Calculated properties

- cubic CaPbY4O8 in #216: HSE06 bulk modulus 119 GPa
- trigonal MnBi2O6 in #162: PET-OMat-S (machine-learned potential) (remark: not the ground state) bulk modulus 90 GPa
- cubic RhSi2 in #225: PET-MAD-S 1.6 (machine-learned potential) bulk modulus 157 GPa
- tetragonal SrMoCO2 in #123: PET-OMAD-S (machine-learned potential) bulk modulus 188 GPa
- tetragonal Ti2CrAg in #123, same cell size and shape as Zr2CrAg: PBEsol bulk modulus 44 GPa
- La2GaAl2Pb in P-6m2: PET-MAD-S 1.6 (machine-learned potential) bulk modulus 68 GPa
- Pt3Ni3Mg2 in Pmmm: SevenNet-0 (machine-learned potential) bulk modulus 158 GPa
- tetragonal Ti5Se4 in #87: CHGNet 0.3.0 (machine-learned potential) bulk modulus 78 GPa